Computed values

compound	symmetry	case	functional	result
alpha-Al2O3	R-3c	Cl on O's site, charge +1	r²SCAN	interatomic separation r(Cl-Al) for the 2 Al atoms closest to Cl 2.12 angstrom; stretching force constant between chlorine and each of its 2 nearest aluminum atoms 11.1 eV/Å²; interatomic distance r(Cl–Al) to the 3rd through 4th closest Al atoms 2.25 angstrom; Cl–Al bond-stretching force constant k (3rd–4th closest Al atoms) 5.7 eV/Å²
wurtzite AlN	P63mc	Cl on N's site, neutral, Cl relaxed off the site	GGA-PBEsol	shortest Cl–Al distance among the neighbors of Cl and of its initial site 2.15 angstrom; radial force constant for the shortest Cl–Al contact (counting Al atoms neighbouring Cl or its unrelaxed site) 9.4 eV/Å²; interatomic distance from Cl to each of its 2nd to 4th nearest Al among the neighbours of Cl and of its original site 2.36 angstrom; k_stretch(Cl–Al) for the 2nd–4th closest Al to Cl among those adjacent to it or to its initial site 3.6 eV/Å²
cubic AlAs	-	As-site Cl, charge +2	r²SCAN	nearest-neighbor Cl–Al distance 2.65 angstrom; Cl–Al distance (2nd to 3rd nearest Al atoms) 2.73 angstrom; Cl–Al distance (4th nearest Al atom) 2.75 angstrom